TlTaF6 in R-3m, no. 166 / r2SCAN / area-weighted mean surface energy from the Wulff construction 0.11 J/m2 / Wulff area fraction of the main facet family 57 % / equilibrium morphology flatness 1 / elongation ratio of the Wulff shape 1.09 / sphericity Ψ of the equilibrium particle shape 0.91 / E_f of a 5 nm nanoparticle -3.188 eV per atom
beryl (Be3Al2Si6O18) / r2SCAN (remark: with most of the surface rearranged) / area-weighted mean surface energy from the Wulff construction 1.63 J/m2 / Wulff area fraction of the main facet family 46 % / equilibrium morphology flatness 1.29 / elongation ratio of the Wulff shape 1 / sphericity Ψ of the equilibrium particle shape 0.95 / E_f of a 5 nm nanoparticle -2.925 eV per atom
Zr2GeN in P63/mmc, no. 194 / r2SCAN / area-weighted mean surface energy from the Wulff construction 1.61 J/m2 / Wulff area fraction of the main facet family 32 % / equilibrium morphology flatness 1 / elongation ratio of the Wulff shape 1.44 / sphericity Ψ of the equilibrium particle shape 0.94 / E_f of a 5 nm nanoparticle -1.073 eV per atom
anatase hafnium(IV) oxide in I41/amd, no. 141 / r2SCAN / area-weighted mean surface energy from the Wulff construction 1.14 J/m2 / Wulff area fraction of the main facet family 82 % / equilibrium morphology flatness 1 / elongation ratio of the Wulff shape 1.26 / sphericity Ψ of the equilibrium particle shape 0.88 / E_f of a 5 nm nanoparticle -3.632 eV per atom
Cs2LiY3Se6 in P321, no. 150 / r2SCAN+rVV10 / area-weighted mean surface energy from the Wulff construction 0.39 J/m2 / Wulff area fraction of the main facet family 51 % / equilibrium morphology flatness 2.1 / elongation ratio of the Wulff shape 1 / sphericity Ψ of the equilibrium particle shape 0.81 / E_f of a 5 nm nanoparticle -1.867 eV per atom
Pb2Sc12N8S3 in P-6m2, no. 187 / r2SCAN / area-weighted mean surface energy from the Wulff construction 0.67 J/m2 / Wulff area fraction of the main facet family 66 % / equilibrium morphology flatness 3.62 / elongation ratio of the Wulff shape 1 / sphericity Ψ of the equilibrium particle shape 0.67 / E_f of a 5 nm nanoparticle -1.801 eV per atom
NbSiP in P4/nmm, no. 129 / r2SCAN / area-weighted mean surface energy from the Wulff construction 1.63 J/m2 / Wulff area fraction of the main facet family 38 % / equilibrium morphology flatness 1.44 / elongation ratio of the Wulff shape 1 / sphericity Ψ of the equilibrium particle shape 0.91 / E_f of a 5 nm nanoparticle -0.519 eV per atom
Ti3Te7 in Pmmn / r2SCAN+D4 / area-weighted mean surface energy from the Wulff construction 0.27 J/m2 / Wulff area fraction of the main facet family 33 % / equilibrium morphology flatness 1.42 / elongation ratio of the Wulff shape 2.28 / sphericity Ψ of the equilibrium particle shape 0.81 / E_f of a 5 nm nanoparticle -0.629 eV per atom
RuIr8 in I4/mmm, no. 139 / r2SCAN / area-weighted mean surface energy from the Wulff construction 2.76 J/m2 / equilibrium morphology flatness 1 / elongation ratio of the Wulff shape 1.02 / sphericity Ψ of the equilibrium particle shape 0.93 / E_f of a 5 nm nanoparticle 0.284 eV per atom
KNiGe in P4/nmm, no. 129 / r2SCAN+rVV10 / area-weighted mean surface energy from the Wulff construction 0.32 J/m2 / Wulff area fraction of the main facet family 68 % / equilibrium morphology flatness 4.43 / elongation ratio of the Wulff shape 1 / sphericity Ψ of the equilibrium particle shape 0.66 / E_f of a 5 nm nanoparticle -0.082 eV per atom
Nb7N9 in P3121, no. 152 / r2SCAN / area-weighted mean surface energy from the Wulff construction 1.49 J/m2 / equilibrium morphology flatness 1 / elongation ratio of the Wulff shape 1.01 / E_f of a 5 nm nanoparticle -1.072 eV per atom
4H-gold in P63/mmc, no. 194 / r2SCAN+rVV10 / area-weighted mean surface energy from the Wulff construction 1.29 J/m2 / equilibrium morphology flatness 1 / elongation ratio of the Wulff shape 1.01 / sphericity Ψ of the equilibrium particle shape 0.95 / E_f of a 5 nm nanoparticle 0.176 eV per atom; vs expt.: Au (Fm-3m): mean surface energy = 1.39 J/m² (at melting point)
Na3Ti8B18 in P-6m2 / r2SCAN+rVV10 (remark: with most of the surface rearranged) / area-weighted mean surface energy from the Wulff construction 0.87 J/m2 / Wulff area fraction of the main facet family 81 % / equilibrium morphology flatness 9.19 / elongation ratio of the Wulff shape 1 / sphericity Ψ of the equilibrium particle shape 0.47
Y6Ge5Te in Cmcm, no. 63 / r2SCAN / area-weighted mean surface energy from the Wulff construction 0.41 J/m2 / Wulff area fraction of the main facet family 69 % / equilibrium morphology flatness 4.38 / elongation ratio of the Wulff shape 1.12 / sphericity Ψ of the equilibrium particle shape 0.63 / E_f of a 5 nm nanoparticle -0.956 eV per atom
perovskite dysprosium orthogallate / r2SCAN / area-weighted mean surface energy from the Wulff construction 1.50 J/m2 / Wulff area fraction of the main facet family 53 % / equilibrium morphology flatness 1.01 / elongation ratio of the Wulff shape 1.07 / sphericity Ψ of the equilibrium particle shape 0.94 / E_f of a 5 nm nanoparticle -2.899 eV per atom
trisilicon tetranitride in P6/m, no. 175 / r2SCAN / area-weighted mean surface energy from the Wulff construction 2.33 J/m2 / Wulff area fraction of the main facet family 47 % / equilibrium morphology flatness 1 / elongation ratio of the Wulff shape 1.13 / sphericity Ψ of the equilibrium particle shape 0.93 / E_f of a 5 nm nanoparticle -0.941 eV per atom; vs expt.: Si3N4 (phase not stated): mean surface energy = 1.8 J/m² (clean powder surface)